Calculated properties

A surface Ti atom (bonded to 5 N, and to O of the adsorbate; 0.1 Å below the adsorbate-free surface's top heavy atom) beside intact adsorbed MeOH on bare, unpassivated (100) TiN (coverage 0.86 per nm²) was studied in r2SCAN on r2SCAN+rVV10 geometries, where its Ti Bader charge (ground state) equals 1.87 e and its Bader charge on Ti in the core-hole state, including the charge of the hole equals 1.49 e.